Calculated properties

| Crystal | System | Theory | Remark | Result |
|---|---|---|---|---|
| reaction Rh(EtCp)(cod)* → Rh(EtCp)* + cod* on Rh(111) precovered with 7.6 O per nm² | 1.57 nm² cell, cod: 1,5-cyclooctadiene | harmonic transition-state theory on r2SCAN+rVV10//rev-vdW-DF2 | the same calculation in rev-vdW-DF2 missed its lab check on clean surfaces' barriers; includes a transfer of charge that depends on the cell, and is probably overstated; the layer has a lower arrangement that the search missed; the search may have missed a lower arrangement of the layer; the path may rise further; only an estimate, as no saddle converged; the slab's lower magnetic state isn't used; may be too fast, as any rise to the separated fragments isn't counted | base-10 logarithm of the forward reaction rate constant in s⁻¹ at 200 °C -0.7; base-10 logarithm of the forward reaction rate constant in s⁻¹ at 300 °C 1.8; base-10 logarithm of the forward reaction rate constant in s⁻¹ at 400 °C 3.5 |
| SiH3Cl* → SiH2Cl* + H* on Si-terminated Mo3Si(110) with 8.9 Si/nm² preadsorbed | cell cross-section 1.35 nm^2 | harmonic transition-state theory on optB88-vdW//rev-vdW-DF2 | the same calculation in rev-vdW-DF2 missed its lab check on clean surfaces' barriers | base-10 logarithm of the forward reaction rate constant in s⁻¹ at 200 °C 6.2; base-10 logarithm of the forward reaction rate constant in s⁻¹ at 300 °C 7.1; base-10 logarithm of the forward reaction rate constant in s⁻¹ at 400 °C 7.7; log10 of the site-normalized backward rate constant in s⁻¹ at unit coverages, 300 °C 2.5; log10 of the reactive uptake coefficient per gas-surface collision at T = 300 °C -3.9 |
| reaction SiH3CH3* → SiH2CH3* + H* on Si-terminated IrSi(011) (axes b < a < c) precovered with 8.9 CH3 per nm² | cell cross-section 1.57 nm^2 | harmonic transition-state theory on optB88-vdW//rev-vdW-DF2 | the same calculation in rev-vdW-DF2 missed its lab check on clean surfaces' barriers; the layer rearranges into a lower form than its reference; the layer has a lower arrangement that the search missed; counts from the reactant's rearranged layer; the top may be too high, as its layer is in a higher form than the reactant's | base-10 logarithm of the forward reaction rate constant in s⁻¹ at 200 °C -12.8; base-10 logarithm of the forward reaction rate constant in s⁻¹ at 300 °C -8.7; base-10 logarithm of the forward reaction rate constant in s⁻¹ at 400 °C -5.8 |
| reaction Ru(Me-amd)2(CO)2* → Ru(Me-amd)(CO)2* + Me-amd* on Ru(0001) precovered with 5.0 O per nm² | 1.59 nm² cell, Me-amd: N,N'-dimethylacetamidinate | harmonic transition-state theory on r2SCAN+rVV10//rev-vdW-DF2 | the same calculation in rev-vdW-DF2 missed its lab check on clean surfaces' barriers; may be too fast, as any rise to the separated fragments isn't counted | base-10 logarithm of the forward reaction rate constant in s⁻¹ at 200 °C 8.1; base-10 logarithm of the forward reaction rate constant in s⁻¹ at 300 °C 9.1; base-10 logarithm of the forward reaction rate constant in s⁻¹ at 400 °C 9.7; log₁₀ of the reaction probability per gas-surface collision at 300 °C, without blocking by the layer 0.0 |
| Si2H6* + Br* → SiH3SiH2* + HBr* step on Si-terminated MoSi2(112) (tetragonal phase) at 6.5 nm⁻² Br precoverage | cell cross-section 1.24 nm^2 | harmonic transition-state theory on RPBE//rev-vdW-DF2 | the surface itself rearranges; the layer has a lower arrangement that the search missed; the barrier may be too high, as the path starts above the reactants' lowest state; the layer rearranges into a higher form than its reference, and a lower one may exist | 200 °C forward rate constant per site at unit coverages, log10(k/s⁻¹) -16.7; 300 °C forward rate constant per site at unit coverages, log10(k/s⁻¹) -11.7; 400 °C forward rate constant per site at unit coverages, log10(k/s⁻¹) -8.1 |
| surface reaction cyclo[CH(SiH)CHCHCHCH](ads) → cyclo[CH(Si)CHCHCHCH](ads) + H(ads) on Ti5Si3(0001) with mixed Si/Ti termination | - | harmonic transition-state theory on RPBE//rev-vdW-DF2 | the program warned about an electronic state; the barrier may be too low, as DFT didn't follow the whole path; the barrier may be far too high, as the path may not begin at the reactant's lowest pose | base-10 logarithm of the forward reaction rate constant in s⁻¹ at 200 °C 7.2; base-10 logarithm of the forward reaction rate constant in s⁻¹ at 300 °C 8.3; base-10 logarithm of the forward reaction rate constant in s⁻¹ at 400 °C 9.1; log10 of the site-normalized backward rate constant in s⁻¹ at unit coverages, 300 °C 0.6 |
| the reaction Al(N(CH3)2)2* + ZrCl4* → Al(N(CH3)2)2Cl* + ZrCl3* on Al-terminated D023-ZrAl3(110) | - | harmonic transition-state theory on r2SCAN+rVV10//rev-vdW-DF2 | the same calculation in rev-vdW-DF2 missed its lab check on barriers | 200 °C forward rate constant per site at unit coverages, log10(k/s⁻¹) 4.0; 300 °C forward rate constant per site at unit coverages, log10(k/s⁻¹) 5.3; 400 °C forward rate constant per site at unit coverages, log10(k/s⁻¹) 6.3; log10 of the site-normalized backward rate constant in s⁻¹ at unit coverages, 300 °C 9.1 |
| SiH3N(CH3)2* → SiH2N(CH3)2* + H* on the Ni-terminated (100) surface of δ-Ni2Si (b < a < c setting) with 2.9 CH2CHCH2/nm² preadsorbed | cell cross-section 1.05 nm^2 | harmonic transition-state theory on rev-vdW-DF2 | this method missed its lab check on clean surfaces' barriers; the layer rearranges into a higher form than its reference, and a lower one may exist; it may split as it lands; may be too fast, as any rise to the separated fragments isn't counted | base-10 logarithm of the forward reaction rate constant in s⁻¹ at 200 °C 13.0; base-10 logarithm of the forward reaction rate constant in s⁻¹ at 300 °C 13.1; base-10 logarithm of the forward reaction rate constant in s⁻¹ at 400 °C 13.1 |
| Langmuir–Hinshelwood reaction of Ta(CH3O)4(NH)* with H* yielding Ta(CH3O)3(NH)* and CH3OH* on N-terminated epsilon-TaN(10-11) | - | harmonic transition-state theory on rev-vdW-DF2 | this method missed its lab check on barriers; only an estimate, as no saddle converged | 200 °C forward rate constant per site at unit coverages, log10(k/s⁻¹) 2.8; 300 °C forward rate constant per site at unit coverages, log10(k/s⁻¹) 5.1; 400 °C forward rate constant per site at unit coverages, log10(k/s⁻¹) 6.7; log10 of the site-normalized backward rate constant in s⁻¹ at unit coverages, 300 °C 10.1 |
| Al(CH3CH(CH2)CH3)F* → Al(CH3CH(CH2)CH3)* + F* on Al-terminated Ni2Al3(10-11) | - | harmonic transition-state theory on r2SCAN+rVV10//rev-vdW-DF2 | the same calculation in rev-vdW-DF2 missed its lab check on barriers | base-10 logarithm of the forward reaction rate constant in s⁻¹ at 200 °C 7.2; base-10 logarithm of the forward reaction rate constant in s⁻¹ at 300 °C 8.2; base-10 logarithm of the forward reaction rate constant in s⁻¹ at 400 °C 9.0; log10 of the site-normalized backward rate constant in s⁻¹ at unit coverages, 300 °C 5.9 |
| H2* → 2 H* on Al-terminated Al3Ta(110) with 6.5 I atoms per nm² preadsorbed | cell cross-section 1.4 nm^2 | harmonic transition-state theory on optB88-vdW//rev-vdW-DF2 | the same calculation in rev-vdW-DF2 missed its lab check on clean surfaces' barriers; the layer has a lower arrangement that the search missed; the layer rearranges into a higher form than its reference, and a lower one may exist; the saddle is mainly another motion than the bond's breaking | base-10 logarithm of the forward reaction rate constant in s⁻¹ at 200 °C 1.7; base-10 logarithm of the forward reaction rate constant in s⁻¹ at 300 °C 3.2; base-10 logarithm of the forward reaction rate constant in s⁻¹ at 400 °C 4.2; log₁₀ of the reaction probability per gas-surface collision at 300 °C, without blocking by the layer -8.4 |
| reaction ScBr3* + SiH3* → ScBr2* + SiH3Br* on Sc/Si-terminated ScSi(010) (axes c < a < b) | - | harmonic transition-state theory on rev-vdW-DF2 | this method missed its lab check on barriers; no saddle, and the path may rise further | 200 °C forward rate constant per site at unit coverages, log10(k/s⁻¹) -9.4; 300 °C forward rate constant per site at unit coverages, log10(k/s⁻¹) -5.7; 400 °C forward rate constant per site at unit coverages, log10(k/s⁻¹) -3.1; log10 of the site-normalized backward rate constant in s⁻¹ at unit coverages, 300 °C 9.5 |
| the reaction Si2H6* → 2 SiH3* on Si-terminated TaSi2(10-12) precovered with 11.8 Si per nm² | 1.53 nm² cell | harmonic transition-state theory on r2SCAN+rVV10//rev-vdW-DF2 | the same calculation in rev-vdW-DF2 missed its lab check on clean surfaces' barriers | base-10 logarithm of the forward reaction rate constant in s⁻¹ at 200 °C 1.5; base-10 logarithm of the forward reaction rate constant in s⁻¹ at 300 °C 3.3; base-10 logarithm of the forward reaction rate constant in s⁻¹ at 400 °C 4.5; log10 of the site-normalized backward rate constant in s⁻¹ at unit coverages, 300 °C -11.4; log10 of the reactive uptake coefficient per gas-surface collision at T = 300 °C -8.4 |
| splitting of Pt(CH2CHCH2)2* into co-products Pt(CH2CHCH2)* and CH2CHCH2* on the (111) face of platinum | - | harmonic transition-state theory on optB88-vdW//rev-vdW-DF2 | the same calculation in rev-vdW-DF2 missed its lab check on barriers | base-10 logarithm of the forward reaction rate constant in s⁻¹ at 200 °C 8.0; base-10 logarithm of the forward reaction rate constant in s⁻¹ at 300 °C 9.0; base-10 logarithm of the forward reaction rate constant in s⁻¹ at 400 °C 9.7; log10 of the site-normalized backward rate constant in s⁻¹ at unit coverages, 300 °C 6.8; log10 of the reactive uptake coefficient per gas-surface collision at T = 300 °C 0.0 |
| Me-amd loss from adsorbed Al(Me-amd)Cl2, giving AlCl2* + Me-amd*, on Al/Ru-terminated RuAl(110) | Me-amd: N,N'-dimethylacetamidinate | harmonic transition-state theory on rev-vdW-DF2 | this method missed its lab check on barriers | base-10 logarithm of the forward reaction rate constant in s⁻¹ at 200 °C 11.2; base-10 logarithm of the forward reaction rate constant in s⁻¹ at 300 °C 11.3; base-10 logarithm of the forward reaction rate constant in s⁻¹ at 400 °C 11.3; log10 of the site-normalized backward rate constant in s⁻¹ at unit coverages, 300 °C 11.9; log10 of the reactive uptake coefficient per gas-surface collision at T = 300 °C 0.0 |
| reaction Hf(CH3O)(MeCp)2(NH2)* → Hf(MeCp)2(NH2)* + CH3O* on Hf/N-terminated HfN(100) | - | harmonic transition-state theory on rev-vdW-DF2 | this method missed its lab check on barriers | base-10 logarithm of the forward reaction rate constant in s⁻¹ at 200 °C -0.3; base-10 logarithm of the forward reaction rate constant in s⁻¹ at 300 °C 1.9; base-10 logarithm of the forward reaction rate constant in s⁻¹ at 400 °C 3.5; log10 of the site-normalized backward rate constant in s⁻¹ at unit coverages, 300 °C 4.3 |
| decomposition of surface-bound Pt(CH2CHCH2)2 to surface-bound Pt(CH2CHCH2)(CH2CHCH) and H on Si-terminated PtSi(011) (b < a < c) bearing an Cl precoverage of 5.7 per nm² | cell cross-section 1.58 nm^2 | harmonic transition-state theory on optB88-vdW//rev-vdW-DF2 | the same calculation in rev-vdW-DF2 missed its lab check on clean surfaces' barriers; the layer rearranges into a higher form than its reference, and a lower one may exist; the barrier may be too low, as DFT didn't follow the whole path; may be too fast, as any rise to the separated fragments isn't counted | base-10 logarithm of the forward reaction rate constant in s⁻¹ at 200 °C 4.4; base-10 logarithm of the forward reaction rate constant in s⁻¹ at 300 °C 5.9; base-10 logarithm of the forward reaction rate constant in s⁻¹ at 400 °C 6.9; log₁₀ of the reaction probability per gas-surface collision at 300 °C, without blocking by the layer -7.0 |
| splitting of chemisorbed SiBrI2 into adsorbed SiBrI and an iodine adatom on Si-terminated Mo5Si3(110) | - | harmonic transition-state theory on optB88-vdW//rev-vdW-DF2 | the same calculation in rev-vdW-DF2 missed its lab check on barriers; the saddle is mainly another motion than the bond's breaking; further bonds break past the saddle | base-10 logarithm of the forward reaction rate constant in s⁻¹ at 200 °C 11.5; base-10 logarithm of the forward reaction rate constant in s⁻¹ at 300 °C 11.7; base-10 logarithm of the forward reaction rate constant in s⁻¹ at 400 °C 11.9; log10 of the site-normalized backward rate constant in s⁻¹ at unit coverages, 300 °C 2.9 |
| splitting of chemisorbed Ir(C2H4) into a iridium adatom and adsorbed C2H4 on Ir(100) | - | harmonic transition-state theory on rev-vdW-DF2 | this method missed its lab check on barriers; an earlier saddle may be higher | base-10 logarithm of the forward reaction rate constant in s⁻¹ at 200 °C 5.0; base-10 logarithm of the forward reaction rate constant in s⁻¹ at 300 °C 6.3; base-10 logarithm of the forward reaction rate constant in s⁻¹ at 400 °C 7.2; log10 of the site-normalized backward rate constant in s⁻¹ at unit coverages, 300 °C 8.9 |
| Al(CH3)2Cl(ads) → Al(CH3)Cl(ads) + CH3(ads) on Al-terminated CuAl2(001) (θ phase) precovered with 2.2×10¹⁴ dmap per cm² | 1.83 nm² cell, dmap: 1-dimethylamino-2-propoxide | harmonic transition-state theory on r2SCAN+rVV10//rev-vdW-DF2 | the same calculation in rev-vdW-DF2 missed its lab check on clean surfaces' barriers; the surface itself rearranges; the layer rearranges into a higher form than its reference, and a lower one may exist; getting through the layer probably has a higher barrier; may be too fast, as any rise to the separated fragments isn't counted | base-10 logarithm of the forward reaction rate constant in s⁻¹ at 200 °C 2.2; base-10 logarithm of the forward reaction rate constant in s⁻¹ at 300 °C 4.1; base-10 logarithm of the forward reaction rate constant in s⁻¹ at 400 °C 5.4; log₁₀ of the reaction probability per gas-surface collision at 300 °C, without blocking by the layer -1.5 |
| reaction Al(CH3CH(CH2)CH3)3Cl* + NiCl* → Al(CH3CH(CH2)CH3)2Cl* + Ni(CH3CH(CH2)CH3)Cl* on Al-terminated NiAl(100) | - | harmonic transition-state theory on r2SCAN+rVV10//rev-vdW-DF2 | the same calculation in rev-vdW-DF2 missed its lab check on barriers | 200 °C forward rate constant per site at unit coverages, log10(k/s⁻¹) 5.6; 300 °C forward rate constant per site at unit coverages, log10(k/s⁻¹) 6.9; 400 °C forward rate constant per site at unit coverages, log10(k/s⁻¹) 7.8; log10 of the site-normalized backward rate constant in s⁻¹ at unit coverages, 300 °C -2.2 |
| surface step Ti(CH3)Cl3* → TiCl3* + CH3* on Si-terminated C54-TiSi2(111) with a preadsorbed Ti coverage of 17.6 nm⁻² | cell cross-section 1.36 nm^2 | harmonic transition-state theory on rev-vdW-DF2 | this method missed its lab check on clean surfaces' barriers; the program warned about an electronic state; it may split as it lands; may be too fast, as any rise to the separated fragments isn't counted | base-10 logarithm of the forward reaction rate constant in s⁻¹ at 200 °C 5.6; base-10 logarithm of the forward reaction rate constant in s⁻¹ at 300 °C 6.9; base-10 logarithm of the forward reaction rate constant in s⁻¹ at 400 °C 7.9 |
| dissociation of adsorbed SiH2I2 into adsorbed SiHI2 and adsorbed H on Si-terminated MnP-type RhSi(011) (axes b < a < c) precovered with 12.6 Si atoms/nm² | cell cross-section 1.58 nm^2 | harmonic transition-state theory on optB88-vdW//rev-vdW-DF2 | the same calculation in rev-vdW-DF2 missed its lab check on clean surfaces' barriers; the search may have missed a lower arrangement of the layer | base-10 logarithm of the forward reaction rate constant in s⁻¹ at 200 °C 9.3; base-10 logarithm of the forward reaction rate constant in s⁻¹ at 300 °C 9.9; base-10 logarithm of the forward reaction rate constant in s⁻¹ at 400 °C 10.3; log10 of the site-normalized backward rate constant in s⁻¹ at unit coverages, 300 °C 3.3; log10 of the reactive uptake coefficient per gas-surface collision at T = 300 °C -0.7 |
| decomposition of SiCl4* to SiCl3* + Cl* over Co/Si-terminated CoSi(100) in the presence of coadsorbed CO (3.4 nm⁻²) | cell cross-section 1.17 nm^2 | harmonic transition-state theory on rev-vdW-DF2 | this method missed its lab check on clean surfaces' barriers; DFT didn't follow the whole path; may be too fast, as any rise to the separated fragments isn't counted | base-10 logarithm of the forward reaction rate constant in s⁻¹ at 200 °C 7.6; base-10 logarithm of the forward reaction rate constant in s⁻¹ at 300 °C 8.5; base-10 logarithm of the forward reaction rate constant in s⁻¹ at 400 °C 9.1 |